At the r²SCAN level, the (11-26) surface of ThSc2Fe9 [R-3m] shows a surface energy of 2.01 J/m². At the r²SCAN level, Ag2GaBO4(210) surface [I-4] shows a surface energy of 0.95 J/m². According to RPBE, the (100) surface of Ba6Mg23 [Fm-3m] has an adsorption energy of OH by RPBE of -1.76 eV, an adsorption energy of Cl by RPBE of -2.94 eV and an adsorption energy of Cl less that of OH by RPBE of -1.18 eV. At the r²SCAN+rVV10 level, B1 zinc(II) oxide shows a density-of-states mass of the electrons of 0.22 mₑ, a density-of-states mass of the holes of 8.87 mₑ, an electron mass in the lightest direction of 0.22 mₑ, an electron mass in the heaviest direction of 0.22 mₑ, a distance from the electrons' edge to the other spin's of 0.00 eV and a holes' least distance to the next band, among the states near their edge of 0.00 eV. When ZnO (hexagonal (C6v), P63mc) is measured, the electron mass is 0.28 m_e (single crystal). At the r²SCAN level, Y2HgTl [Fm-3m] shows a density of 9.24 g/cm³, an energy above competing phases of 8 meV/atom, a cohesive energy of 3.23 eV/atom and a states at Fermi level of 0.75 per eV per atom. According to RPBE, weberite-type La3TaO7(101) surface (slab: large) has an adsorption energy of OH by RPBE of 1.18 eV. According to r²SCAN, KBaNi4P4 [P4/mmm] has a volume of 18.4 Å³ per atom. According to r²SCAN, β-DyAl3(0001) surface has a surface energy of 1.38 J/m². At the r²SCAN+rVV10 level, GeAs4Se4 [P-3m1] shows a shear modulus of 28 GPa and a Young's modulus of 68 GPa. According to r²SCAN, MgPtIn(111) surface [F-43m] (remark: on the Mg side of (111), with the saddle 0.35 eV below the gas) has a barrier to splitting gaseous H2O in r2SCAN of 0.00 eV. According to r²SCAN, V6MnGa [R-3m] has a shear modulus of 55 GPa and a Young's modulus of 143 GPa. According to r²SCAN, CaAu6(11-2) surface [C2/c] has a work function of 4.72 eV. At the r²SCAN+rVV10 level, GeSbTe3 [R3m] shows an exfoliation energy of 23.6 meV/Å² and an exfoliation energy without the dispersion term of 7.69 meV/Å². At the HSE level, K2HfO3 [P63/mcm] shows a calculated least direct gap of 5.92 eV and a calculated band gap with spin-orbit coupling of 5.91 eV. At the r²SCAN level, Zr15SnO32 [P1] shows a magnetic moment of 0.00 μB per atom. According to r²SCAN+rVV10, Sc2Ti2O7 [Fd-3m] has a magnetic moment of 0.00 μB per atom.